When B migration by the interstitial mechanism in Ag in Fm-3m (path: the lowest for long-range travel) is calculated with PBEsol (remark: this method missed its lab check), the migration barrier at a hydrostatic volumetric strain of -1.5% is 1.018 eV, the migration barrier at a hydrostatic volumetric strain of +1.5% is 0.944 eV, the Em at -2% biaxial (111) in-plane strain, most favourable orientation is 0.809 eV, the Em at +2% biaxial (111) in-plane strain, most favourable orientation is 0.764 eV, the migration energy at -1% strain under uniaxial stress along [100], most favorable orientation is 0.925 eV and the migration energy at +1% strain under uniaxial stress along [100], most favorable orientation is 0.944 eV.
We ran r2SCAN+rVV10//rev-vdW-DF2 on the reaction RuCp2* → Ru(cyclo[CCHCHCHCH])(Cp)* + H* on Ru(0001) precovered with 10.1 O per nm² (1.59 nm² cell) (remark: the same calculation in rev-vdW-DF2 missed its lab check on clean surfaces' barriers; includes a transfer of charge that depends on the cell, and is probably overstated; the barrier may be too low, as DFT didn't follow the whole path; the top lies below the separated reactants or products) and found that its intrinsic activation energy of the surface step, from the adsorbed reactant is -0.04 eV.
When the etch step (*Si)(*SiH)2SiH + NH3(g) → (*SiH)2SiH(NH2) + *SiH (NH3 breaking the Si-Si back bond) on (110) surface of silicon with every outermost atom terminated by a single hydrogen atom (1.25 nm² surface cell) is calculated with transition-state theory on HSE06-D3(BJ)//r2SCAN+rVV10 with a ωB97M-V cluster correction (remark: r2SCAN+rVV10 missed its lab check on barriers), the log10 reaction rate (s⁻¹ per free site, from gas, 1 Torr, 25 °C) is -16.2, the log10 reaction rate (s⁻¹ per free site, from gas, 1 Torr, 250 °C) is -8.3, the log10 reaction rate (s⁻¹ per free site, from gas, 1 Torr, 600 °C) is -3.9 and the log10 of the forward rate constant (s⁻¹) at 25 °C, starting from the adsorbed reactant is -10.7.
We ran r²SCAN on an O vacancy holding two H in amorphous In-Ga-Zn oxide (In:Ga:Zn = 2:1:2) (remark: a learned potential made the glass; not checked against measurements) and found that its σ(Ea,min) over sites for a single metal-to-metal H hop, q = 0 is 0.22 eV.
We ran HSE06 on r2SCAN geometries on an O atom (bonded to 3 In and 1 Ga; 3.05 Å from the defect) at an O vacancy (charge +2; the missing O was bonded to 1 In, 1 Ga and 1 Zn; nearest metals Zn at 2.2 Å, Ga at 2.5 Å, In at 2.7 Å, Ga at 3.2 Å and In at 3.4 Å) in a-InGaZnO4 (cooling rate 3 K/ps) (remark: such values missed their lab check; a learned potential made the glass) and found that its ¹⁷O quadrupolar coupling constant C_Q is -2.69 MHz.
We ran ωB97M-V//ωB97X-D3(BJ) on the gas-phase dissociation Ru(allyl)(cod)⁺ → Ru(allyl) + cod⁺ (cod: 1,5-cyclooctadiene) (remark: not checked against measurements) and found that its energy of dissociation at 0 K is 5.26 eV.
We ran PBEsol + non-self-consistent spin-orbit coupling on rescaled r2SCAN geometries on an isolated [111] nanowire with a diameter of 1.73 nm, made of tantalum in Im-3m (37 atoms/cell, 300 K, I ∥ wire axis) (remark: not checked against measurements; functionals differ widely on its moments; its moments gain little, and may vanish with more k-points; the k-mesh may miscount a channel) and found that its Sharvin conductance is 20.2 G₀, its ballistic conductance normalised to cross-sectional area is 0.681 ×10¹⁵ S/m², its ratio of ballistic conductance per cross-sectional area to that of the bulk is 0.375 and its σ/σ_bulk in the constant relaxation time approximation with τ = τ_bulk is 0.189.
We ran rev-vdW-DF2 on B substituting for one Si atom in the outermost atomic layer of Si-terminated ZrSi2(021) (axes c < a < b) (remark: this method missed its lab check on pure metals) and found that its substitutional incorporation energy (B source: gaseous BH3 minus 3/2 H2, Si sink: crystalline Si) is 0.18 eV and its segregation energy ΔE_seg referenced to a like site 5.6 Å beneath the surface (negative values favour this site) is 0.64 eV.
We ran harmonic transition-state theory on RPBE//rev-vdW-DF2 on the reaction MoHCp2* → MoCp2* + H* on Mo/N-terminated β-Mo2N(001) and found that its log10 of the forward rate constant in s⁻¹ at 200 °C is 9.7, its log10 of the forward rate constant in s⁻¹ at 300 °C is 10.2, its log10 of the forward rate constant in s⁻¹ at 400 °C is 10.6 and its log10 of the reverse rate constant in s⁻¹ at 300 °C, per site at unit coverages is 8.3.
We ran transition-state theory on rev-vdW-DF2//r2SCAN+rVV10 on the reaction MoO2Cl2 → MoO2Cl* + Cl* at a full inhibitor layer of acetylacetone (enol) (bound by Hacac → C5H7O2* + ½ H2; 2.7 per nm²) on Co (0001), bare (A = 1.47 nm², P = 10 Pa) (remark: not checked against measurements; from a constrained structure, not a true saddle; the adsorbed precursor is ionized, so this holds only at about one per cell; the top may be a constrained point on the way into the layer; with estimated vibrations) and found that its log10 of the first-order rate constant for reaction of the adsorbed species, in s⁻¹, at 400 °C is 8.1.
When Al(C2H5)2(CH3)* on Al-terminated Al3Ta(110) is calculated with rev-vdW-DF2 (remark: this method missed its lab check on binding energies), the harmonic-oscillator adsorption free energy at 10 Pa, 200 °C is 0.20 eV, the harmonic-oscillator adsorption free energy at 10 Pa, 300 °C is 0.52 eV and the harmonic-oscillator adsorption free energy at 10 Pa, 400 °C is 0.83 eV.
We ran r2SCAN+rVV10 on the anatase polymorph of TiO2 with 1 Al and 1 Sb incorporated substitutionally at Ti sites for every 16 formula units (lowest-energy configuration found, zero stress) (remark: this method missed its lab check; these methods wrongly put other TiO2 phases below rutile) and found that its relative phase energy E − E(rutile) is 35.7 meV per formula unit.
We ran transition-state theory on optB88-vdW//r2SCAN+rVV10 on the reaction Hf(OiPr)4 → C12H27HfO4* + H* (by C-H scission; Hf(OiPr)4 = tetraisopropoxohafnium) at a full inhibitor layer of aniline (bound by aniline → C6H6N* + ½ H2; 5.4 per nm²) on Cu (111), bare (A = 1.48 nm², P = 10 Pa) (remark: not checked against measurements; a higher saddle may lie on the way; a surface atom is drawn up, over an unknown barrier; an unconfirmed saddle; assumes that the H is carried off; the inhibitors move aside, over an unknown barrier; with estimated vibrations) and found that its log₁₀ of the net reaction rate per surface site (s⁻¹) at 150 °C, side reactions ignored is -19.3, its log₁₀ of the net reaction rate per surface site (s⁻¹) at 250 °C, side reactions ignored is -16.5 and its log₁₀ of the net reaction rate per surface site (s⁻¹) at 350 °C, side reactions ignored is -14.5.
When the gas-phase reaction Li(OEt) → Li + OEt is calculated with a collision-limit estimate on CCSD(T)//PBE0-D3(BJ) (remark: not checked against measurements), the log10(k∞,max/s⁻¹) at 200 °C is -25.2, the log10(k∞,max/s⁻¹) at 300 °C is -17.9 and the log10(k∞,max/s⁻¹) at 400 °C is -12.8.
When polar orthorhombic (Pca21) Hf0.5Zr0.5O2 with uncompensated vacancies on 3.12% of the O sites (stress-free, one quasi-random Hf16Zr16O62 cell, uniform polarization reversal through the tetragonal structure) is calculated with HSE06 on r2SCAN+rVV10 geometries (remark: not checked against measurements), the polarization switching barrier is 60.2 meV per formula unit.
We ran HSE06 on the Cl_O–F_O center in baddeleyite (zirconia) (minimum-energy configuration at every charge state) (remark: not checked against measurements) and found that its defect relaxation volume for q = 0 is 6.2 Å^3, its slope of the defect formation energy versus biaxial strain in the (001) plane (tensile positive) for charge state 0 is -241 meV/% and its strain derivative of the defect formation energy under uniaxial tension along [100], charge state 0 is -16 meV/%.
When the RuO3 + F⁺ + 2e⁻ channel in the electron ionization of gas-phase RuO3F is calculated with PBE0-D3(BJ)//ωB97X-D3(BJ) (remark: not checked against measurements), the thermochemical threshold at 0 K is 20.52 eV.
When H interstitial in an amorphous In-Zn mixed oxide (In:Zn = 1:2 by moles of metal) (mean over sites, Fermi level at the conduction band minimum, against ½H2) is calculated with DD-PBE0 (remark: a learned potential made the glass; not checked against measurements), the formation energy at charge +1 is -0.68 eV.
We ran a collision-limit estimate on PBE0-D3(BJ) with Lindemann falloff on the gas-phase reaction N2H4 → NH2NH + H (remark: not checked against measurements) and found that its log10 of the upper-bound rate coefficient in s⁻¹ (300 °C, 100 Pa N2 buffer gas) is -15.5.
When zb-GaN with 12.5% of the cations replaced by Ca and 4.17% of the N sites left vacant for charge compensation (fully relaxed, single Ga42Ca6N46 SQS) is calculated with r2SCAN+rVV10 (remark: not checked against measurements), the a-axis lattice constant is 4.576 angstrom.
When the chromium–barium neutral-atom pair in isolation (lowest electronic state found, unrestricted calculation) is calculated with scalar-relativistic r2SCAN, the S² expectation value at an internuclear distance of 1.3 Å is 1.00, the S² expectation value at an internuclear distance of 1.4 Å is 1.00, the S² expectation value at an internuclear distance of 1.5 Å is 1.00, the S² expectation value at an internuclear distance of 1.6 Å is 1.00, the S² expectation value at an internuclear distance of 1.8 Å is 2.23 and the S² expectation value at an internuclear distance of 2 Å is 6.25.
When polar orthorhombic (Pca21) ZrO2 with Mg on 3.12% of the cation sites and Ta on 6.25% of the cation sites (stress-free, one quasi-random Zr29Ta2MgO64 cell) is calculated with r²SCAN (remark: not checked against measurements), the VRH bulk modulus is 197 GPa and the VRH shear modulus is 104 GPa.
We ran r²SCAN on an In atom (bonded to 6 O at 2.11 to 2.32 Å) in amorphous In-Ga-Zn oxide (In:Ga:Zn = 3:1:1) (defect-free, quenched sample 3) (remark: such values missed their lab check, which had only other elements; a learned potential made the glass) and found that its C_Q(¹¹⁵In) is 86 MHz and its EFG asymmetry parameter η is 0.74.
We ran r2SCAN ΔSCF on r2SCAN+rVV10 geometries on a C atom (in C6H18HfN3; bonded to 3 H and N; one of 6 alike) of the adsorbed product of the step O-H* + HfCp(NMe2)3 → O-Hf(NMe2)3* + CpH on hydroxylated monoclinic HfO2(-111), with 2.3 terminal OH and 2.3 bridging OH per nm² (coverage 0.76 per nm²) (remark: its lab check passed, but had no case like this; the product may have lower forms) and found that its BE(C 1s) relative to E_vac of the surface prior to adsorption (single-line experimental calibration) is 290.73 eV.